We ran AM05 on dimanganese phosphide (Mn2P) (No. 189) (spins ferromagnetic) and found that its E_f is -0.60 eV atom⁻¹.

We ran LDA on Ta2NbN3 (R32) (-1.6% biaxial strain in the (10-10) plane) and found that its energy relative to the unstrained structure is 14.68 meV per atom and its average in-plane stress (tensile positive) is -13.80 GPa.